With LDA, we obtain for Mg2Sc2Pd3Pt9 (I4/mmm) (remark: doubtful: it includes the strain energy of another functional's geometry) a MgScPd6–MgScPt6 mixing energy (P4/mmm endmembers as reference) of -1.191 meV/atom.